Simulation summary

amorphous InGaZnO4 of low density (4.75 g/cm³), O atom (bonded to 1 In, 1 Ga and 1 Zn; to 2 In, 1 Ga and 1 Zn without the defect; 2.19 Å from the defect) at an O vacancy (charge +2; the missing O was bonded to 1 In, 1 Ga and 2 Zn; nearest metals Zn at 1.9 Å, Ga at 2.2 Å, In at 2.6 Å, Zn at 2.7 Å and Zn at 3.0 Å) / HSE06 on r²SCAN geometries (remark: such values missed their lab check; a learned potential made the glass; includes a lasting rearrangement of the glass) / C_Q(¹⁷O) 6.37 MHz
amorphous indium gallium oxide with an atomic In:Ga ratio of 2:1, O atom (bonded to 2 In and 1 Ga; 3.08 Å from the defect) at an O vacancy (charge 0; the missing O was bonded to 2 In and 1 Ga; nearest metals Ga at 1.5 Å, In at 1.9 Å, In at 2.4 Å, In at 3.2 Å and Ga at 3.3 Å) / LAK on r²SCAN geometries (remark: such values missed their lab check; a learned potential made the glass) / C_Q(¹⁷O) 3.48 MHz
amorphous indium zinc oxide with an atomic In:Zn ratio of 1:2, O atom (bonded to 2 In and 2 Zn; to 2 In and 3 Zn without the defect; 2.66 Å from the defect) at an O vacancy holding one H (charge +1; as H on metal; the missing O was bonded to 1 In and 3 Zn; nearest metals Zn at 1.7 Å, Zn at 2.0 Å, Zn at 2.3 Å, In at 2.8 Å and In at 3.1 Å) / HSE06 on r²SCAN geometries (remark: such values missed their lab check; a learned potential made the glass; includes a lasting rearrangement of the glass) / C_Q(¹⁷O) 3.09 MHz
amorphous In-Ga-Zn oxide (In:Ga:Zn = 3:2:1), O atom (bonded to 3 In and 1 Zn; to 3 In and 2 Zn without the defect; 2.22 Å from the defect) at an O vacancy holding one H (charge -1; as H on metal; the missing O was bonded to 2 In, 1 Ga and 1 Zn; nearest metals Ga at 1.9 Å, Zn at 2.1 Å, In at 2.2 Å, In at 2.4 Å and In at 3.6 Å) / HSE06 on r²SCAN geometries (remark: such values missed their lab check; a learned potential made the glass; it may ionize in a larger cell; metals trap two of the electrons, and in HSE06 such forms are almost never as stable as charge +1) / C_Q(¹⁷O) -3.50 MHz
amorphous gallium zinc oxide with an atomic Ga:Zn ratio of 2:1, O atom (bonded to 3 Ga; 2.67 Å from the defect) at an O vacancy with one H 3.0 Å away (charge -1; as H on metal; the missing O was bonded to 2 Ga and 2 Zn; the metals nearest to the vacant site are Ga at 1.1 Å, Ga at 1.7 Å, Zn at 2.5 Å, Ga at 3.2 Å and Zn at 3.4 Å) / DFT-r2SCAN (remark: such values missed their lab check; a learned potential made the glass; metals trap two of the electrons; includes a lasting rearrangement of the glass) / C_Q(¹⁷O) 6.19 MHz / asymmetry parameter η of the electric field gradient tensor 0.12
non-crystalline In–Ga–Zn oxide with [In]:[Ga]:[Zn] = 2:1:2, O atom (bonded to 1 In and 2 Ga; 2.79 Å from the defect) at interstitial H (charge -1; as a hydroxyl; nearest metals Ga at 2.3 Å, Ga at 2.5 Å, Ga at 2.6 Å, Zn at 2.6 Å and In at 2.6 Å) / LAK on r²SCAN geometries (remark: such values missed their lab check; a learned potential made the glass; metals trap two of the electrons, and in HSE06 such forms are almost never as stable as charge +1; includes a lasting rearrangement of the glass) / C_Q(¹⁷O) 5.39 MHz
amorphous indium gallium oxide with an atomic In:Ga ratio of 1:2, O atom (bonded to 1 In and 2 Ga; 2.85 Å from the defect) at an O vacancy (charge 0; the missing O was bonded to 1 In and 2 Ga; nearest metals In at 1.7 Å, Ga at 1.8 Å, Ga at 2.8 Å, Ga at 3.1 Å and In at 3.3 Å) / HSE06 on r²SCAN geometries (remark: such values missed their lab check; a learned potential made the glass; includes a lasting rearrangement of the glass) / C_Q(¹⁷O) 5.45 MHz
amorphous indium zinc oxide with an atomic In:Zn ratio of 2:1, O atom (bonded to 3 In; 2.56 Å from the defect) at an O vacancy holding two H (charge +2; as one H on metal and a hydroxyl; the missing O was bonded to 4 In; nearest metals In at 1.9 Å, In at 2.0 Å, In at 2.4 Å, In at 2.6 Å and In at 3.3 Å) / LAK on r²SCAN geometries (remark: such values missed their lab check; a learned potential made the glass; includes a lasting rearrangement of the glass) / C_Q(¹⁷O) 4.07 MHz
amorphous gallium zinc oxide with an atomic Ga:Zn ratio of 5:1, O atom (bonded to 3 Ga and 1 Zn; 3.44 Å from the defect) at an O vacancy holding two H (charge 0; as two H on metals; the missing O was bonded to 3 Ga; nearest metals Ga at 1.8 Å, Ga at 2.1 Å, Ga at 2.2 Å, Ga at 3.1 Å and Zn at 3.4 Å) / HSE06 on r²SCAN geometries (remark: such values missed their lab check; a learned potential made the glass) / C_Q(¹⁷O) 1.86 MHz
amorphous In-Ga-Zn oxide (In:Ga:Zn = 1:4:1), O atom (bonded to 3 Ga; 2.01 Å from the defect) at interstitial H (charge +1; as a hydroxyl; nearest metals Ga at 2.3 Å, Ga at 2.6 Å, In at 2.7 Å, Zn at 3.0 Å and Ga at 3.2 Å) / HSE06 on r²SCAN geometries (remark: such values missed their lab check; a learned potential made the glass) / C_Q(¹⁷O) 4.89 MHz
amorphous gallium zinc oxide with an atomic Ga:Zn ratio of 1:1, O atom (bonded to 1 Ga and 2 Zn; 2.72 Å from the defect) at an O vacancy holding one H (charge -1; as H on metal; the missing O was bonded to 2 Ga and 1 Zn; nearest metals Ga at 1.8 Å, Ga at 1.8 Å, Zn at 2.4 Å, Zn at 3.0 Å and Zn at 3.3 Å) / DFT-r2SCAN (remark: such values missed their lab check; a learned potential made the glass; metals trap two of the electrons) / C_Q(¹⁷O) 5.28 MHz / asymmetry parameter η of the electric field gradient tensor 0.39
amorphous In-Ga-Zn oxide (In:Ga:Zn = 1:2:1), O atom (bonded to 2 Ga and 1 Zn; 3.79 Å from the defect) at an O vacancy (charge +2; the missing O was bonded to 1 In, 1 Ga and 1 Zn; nearest metals Zn at 2.5 Å, In at 2.8 Å, Ga at 2.9 Å, Ga at 3.2 Å and Zn at 3.3 Å) / DFT-r2SCAN (remark: such values missed their lab check; a learned potential made the glass) / C_Q(¹⁷O) 5.39 MHz / asymmetry parameter η of the electric field gradient tensor 0.61
amorphous indium zinc oxide with an atomic In:Zn ratio of 1:1, O atom (bonded to 1 In and 3 Zn; 3.29 Å from the defect) at an O vacancy with one H 2.0 Å away (charge -1; as H on metal; the missing O was bonded to 1 In and 3 Zn; the metals nearest to the vacant site are In at 1.6 Å, Zn at 1.9 Å, Zn at 2.1 Å, Zn at 2.6 Å and Zn at 3.3 Å) / DFT-r2SCAN (remark: such values missed their lab check; a learned potential made the glass; it may ionize in a larger cell; metals trap two of the electrons, and in HSE06 such forms are almost never as stable as charge +1) / C_Q(¹⁷O) 2.92 MHz / asymmetry parameter η of the electric field gradient tensor 0.22
non-crystalline In–Ga–Zn oxide with [In]:[Ga]:[Zn] = 2:3:1, O atom (bonded to 1 In and 2 Ga at 1.83 to 2.24 Å), pristine structure from quench run 5 / LAK on r²SCAN geometries (remark: such values missed their lab check; a learned potential made the glass) / C_Q(¹⁷O) 3.51 MHz
non-crystalline In–Ga–Zn oxide with [In]:[Ga]:[Zn] = 5:1:6, O atom (bonded to 4 In; 2.99 Å from the defect) at an O vacancy (charge +2; the missing O was bonded to 2 In and 2 Zn; nearest metals Zn at 2.1 Å, In at 2.2 Å, In at 2.6 Å, Zn at 2.8 Å and Zn at 3.1 Å) / DFT-r2SCAN (remark: such values missed their lab check; a learned potential made the glass) / C_Q(¹⁷O) -3.22 MHz / asymmetry parameter η of the electric field gradient tensor 0.88
non-crystalline In–Ga–Zn oxide with [In]:[Ga]:[Zn] = 1:3:6, O atom (bonded to 1 Ga and 2 Zn; 2.73 Å from the defect) at interstitial H (charge -1; as H on metal; nearest metals Zn at 1.7 Å, Ga at 1.9 Å, Zn at 2.1 Å, Ga at 2.4 Å and Zn at 2.9 Å) / HSE06 on r²SCAN geometries (remark: such values missed their lab check; a learned potential made the glass; usually not the lowest form at this charge) / C_Q(¹⁷O) 4.93 MHz
non-crystalline In–Ga–Zn oxide with [In]:[Ga]:[Zn] = 4:1:1, O atom (bonded to 3 In and 1 Zn; 3.44 Å from the defect) at an O vacancy (charge 0; the missing O was bonded to 4 In; nearest metals In at 1.6 Å, In at 1.9 Å, In at 2.0 Å, In at 2.7 Å and In at 3.6 Å) / HSE06 on r²SCAN geometries (remark: such values missed their lab check; a learned potential made the glass) / C_Q(¹⁷O) -2.13 MHz
amorphous indium zinc oxide with an atomic In:Zn ratio of 1:3, O atom (bonded to 1 In and 3 Zn; 3.51 Å from the defect) at an O vacancy holding one H (charge -1; as H on metal; the missing O was bonded to 1 In and 3 Zn; nearest metals Zn at 1.9 Å, Zn at 2.0 Å, Zn at 2.1 Å, In at 2.2 Å and Zn at 3.1 Å) / DFT-r2SCAN (remark: such values missed their lab check; a learned potential made the glass; it may ionize in a larger cell; metals trap two of the electrons, and in HSE06 such forms are almost never as stable as charge +1) / C_Q(¹⁷O) -1.81 MHz / asymmetry parameter η of the electric field gradient tensor 0.37
non-crystalline In–Ga–Zn oxide with [In]:[Ga]:[Zn] = 1:1:4, O atom (bonded to 1 Ga and 2 Zn; 3.40 Å from the defect) at interstitial H (charge +1; as a hydroxyl; nearest metals Zn at 2.4 Å, Zn at 2.5 Å, Zn at 2.5 Å, Zn at 2.7 Å and In at 3.2 Å) / HSE06 on r²SCAN geometries (remark: such values missed their lab check; a learned potential made the glass; the sign means little, as η is near 1) / C_Q(¹⁷O) 5.91 MHz
amorphous indium zinc oxide with an atomic In:Zn ratio of 1:5, O atom (bonded to 1 In and 2 Zn; 3.78 Å from the defect) at interstitial H (charge +1; as a hydroxyl; nearest metals Zn at 2.4 Å, Zn at 2.5 Å, Zn at 2.5 Å, Zn at 2.6 Å and Zn at 2.6 Å) / HSE06 on r²SCAN geometries (remark: such values missed their lab check; a learned potential made the glass; includes a lasting rearrangement of the glass) / C_Q(¹⁷O) 3.66 MHz
amorphous indium gallium oxide with an atomic In:Ga ratio of 1:1, O atom (bonded to 3 Ga; 2.45 Å from the defect) at interstitial H (charge -1; as H on metal; nearest metals Ga at 1.7 Å, In at 1.8 Å, Ga at 2.7 Å, In at 3.1 Å and Ga at 3.3 Å) / HSE06 on r²SCAN geometries (remark: such values missed their lab check; a learned potential made the glass; usually not the lowest form at this charge; includes a lasting rearrangement of the glass) / C_Q(¹⁷O) 5.05 MHz
amorphous In-Zn oxide (In:Zn = 5:1), O atom (bonded to 4 In; 3.58 Å from the defect) at an O vacancy (charge 0; the missing O was bonded to 3 In; nearest metals In at 1.7 Å, In at 1.8 Å, In at 2.1 Å, In at 3.5 Å and In at 3.8 Å) / DFT-r2SCAN (remark: such values missed their lab check; a learned potential made the glass; it may ionize in a larger cell) / C_Q(¹⁷O) -2.43 MHz / asymmetry parameter η of the electric field gradient tensor 0.74
amorphous gallium zinc oxide with an atomic Ga:Zn ratio of 1:5, O atom (bonded to 3 Zn; 3.07 Å from the defect) at an O vacancy with one H 2.5 Å away (charge -1; as H on metal; the missing O was bonded to 1 Ga and 3 Zn; the metals nearest to the vacant site are Ga at 1.6 Å, Zn at 1.6 Å, Zn at 1.7 Å, Zn at 2.5 Å and Ga at 3.2 Å) / HSE06 on r²SCAN geometries (remark: such values missed their lab check; a learned potential made the glass; metals trap two of the electrons, and in HSE06 such forms are almost never as stable as charge +1) / C_Q(¹⁷O) 4.37 MHz
am-In2O3, O atom (bonded to 4 In; 3.64 Å from the defect) at an O vacancy (charge +2; the missing O was bonded to 3 In; nearest metals In at 2.3 Å, In at 2.4 Å, In at 3.3 Å, In at 3.4 Å and In at 4.0 Å) / HSE06 on r²SCAN geometries (remark: such values missed their lab check; a learned potential made the glass; includes a lasting rearrangement of the glass) / C_Q(¹⁷O) -2.12 MHz